DFT results

| Crystal | Space group | System | Theory | Remark | Result |
|---|---|---|---|---|---|
| tetragonal Co₂WAl₂ | I4/mmm | - | HSE06 hybrid DFT | doubtful | volume 13.9 Å³ per atom |
| tetragonal Zr₃Pd₄P₄ | I-42m | - | PBEsol+DMFT | - | largest lasting moment of a d shell in the paramagnet 0.016 μB; largest instantaneous moment of a d shell 0.756 μB; mass enhancement of the quasiparticles 1.012 |
| orthorhombic B₄NP₂As | Pmm2 | - | SevenNet-l3i5 (machine-learned potential) | doubtful: it relaxed to a cell whose proportions differ from the given one's by over 8% | lowest optical phonon at the zone centre (negative if imaginary) -588.4 cm⁻¹ |
| monoclinic Ta₃NbO₁₀ | Cm | at 4 GPa | r2SCAN meta-GGA | - | calculated smallest direct gap 2.406 eV |